Calculated properties

| crystal | symmetry | system | theory | remark | result | measured |
|---|---|---|---|---|---|---|
| As/F/I-terminated Ge(111) surface (1/3 coverage each) at a strain of +3% | - | - | VASP (PBE) | - | reaction energy for surface grafting -0.365 eV per site | - |
| tetragonal ScGeSbO₆ | P4₂nm | - | DFT (r2SCAN) | - | magnetic moment 0.00 μ_B/atom | - |
| CeMg2Si2-type Pd₂BaAs₂ | - | - | DFT (r2SCAN) | - | specific surface energy of the easiest face in its most favourable termination 0.37 J/m^2; work function Φ for the most stable facet and termination 3.52 eV | - |
| triclinic ordered Sn₀.₅Ge₀.₅O | P1̄ | - | vdW-DF3-opt2 | - | density 5.16 g/cm^3; E_hull (compound itself excluded from the hull) 35 meV per atom | - |
| ilmenite-type TiZnO₃ | R3̄ | - | r2SCAN+rVV10 | - | density 5.24 g/cm^3; E_hull (compound itself excluded from the hull) -4 meV per atom; energy of cohesion 5.74 eV per atom | density 5.16 g/cm³ |
| orthorhombic CuBaGe | Pnma | - | r2SCAN, for its lowest face | - | specific surface energy 0.54 J/m^2; work function 2.28 eV | - |
| demicheleite-(I) (BiSI) | - | - | DFT (r2SCAN) | - | high-frequency dielectric constant ε∞ (r2SCAN) 8.69 | - |
| threefold H beside Al in polar HfO2 at Δμ(O) = −3.9 eV | - | - | VASP (PBEsol, Makov-Payne) | Fermi level 2 eV below the conduction edge | formation energy 1.70 eV | - |
| monoclinic BeCsBN₂ | Cc | - | r2SCAN+rVV10 | - | E_f -1.06 eV per atom | - |
| Eu2CuAsF2 | R3m | - | DFT (r2SCAN) | - | density 7.06 g/cm^3; E_hull (compound itself excluded from the hull) 70 meV per atom; energy of cohesion 4.61 eV per atom; density of states at the Fermi level 0.23 per eV per atom | - |
| orthorhombic PtRhGe | Pnma | - | DFT (r2SCAN) | - | atomic volume 15.9 Å³/atom | - |
| orthorhombic BC₂N | Amm2 | (010)-oriented surface | r2SCAN+rVV10 | - | valence band maximum below the vacuum level 4.62 eV | - |